According to r2SCAN+rVV10, In2Ga2SSe3 (P3m1) (under +1% of biaxial strain in the (0001) plane (on the ordered crystal's own axes)) has a calculated widest gap near the Fermi level of 0.655 eV and a calculated gap between filled and empty levels of 0.655 eV.
According to DFT-PBEsol, neutral gold on the cobalt site in Co3Au (Pm-3m) (32 atoms/cell) has a density of states within about 0.4 eV of the Fermi level of 1.072 states/eV per atom, a spin polarisation near the Fermi level of -74.89 %, a net spin moment of the cell of 40.31 μB and a largest spin moment on one atom of 1.810 μB.
At the RPBE level, a (100)-oriented surface of TiNiSi2 (Pmn21) (9.5 Å slab) shows a work function of 4.2 eV.
According to DFT-PBEsol, the (110) surface of BaZnF4 (Cmc21) (12.1 Å film) has an electron affinity of 1.6 eV.
At the DFT-PBE level, SnSi3C4 (P-43m) shows a density of 4.423 g/cm³, a mean distance to the nearest neighbour of 1.950 Å, a lattice constant a of 4.551 Å, a mean distance from Si to its 4 nearest neighbours of 1.926 Å and a mean distance from Sn to its 4 nearest neighbours of 2.118 Å.
According to SCAN, a (100)-oriented surface of marcasite-type iron diselenide (Pnnm) (16.5 Å slab) has a calculated band gap of 0.0 eV. Measurements on bulk FeSe2 (Pnnm) find a band gap of 0.9 eV.
According to DFT-PBE, a neutral vacancy on the nitrogen sublattice (site 1 of 3) in ZrTiNbN3 (Imm2) (30 atoms/cell) has a density of states within about 0.4 eV of the Fermi level of 0.430 states/eV per atom.
At the DFT-r2SCAN level, arsenic on the silicon site (site 3 of 6) in Ti2ZrNbSi8 (Cm) (1 out of 32) shows a density of states within about 0.4 eV of the Fermi level of 0.351 states/eV per atom.